LiGdMg$_{6}$Ga$_{8}$Al$_{8}$O$_{32}$ (P1, no. 1) by r2SCAN meta-GGA => G 107 GPa, Young's modulus 271 GPa